{"formula": "1T-TiSe2", "case": "(0001) in-plane biaxial strain of +1%", "xc": "PBE+D3(BJ)", "remark": "without LO-TO splitting", "top zone-centre optical mode [cm^-1]": 306}
{"formula": "CsLuTi2O6", "sg": "Amm2", "case": "at 6 GPa", "xc": "AM05", "CBM effective mass [m_0]": 1.39}
{"formula": "HoFeGa", "sg": "Pnma", "xc": "PBE", "remark": "4f levels left out", "calculated Eg sampled on the k-grid (possibly larger than the full-zone gap, set to 0 when less than 0.1 eV) [eV]": 0.00}
{"formula": "Fe7O8", "sg": "R-3m", "case": "uniaxial [0001] strain of -4.5%", "xc": "PBEsol", "mean transverse strain ε_trans [%]": 1.867}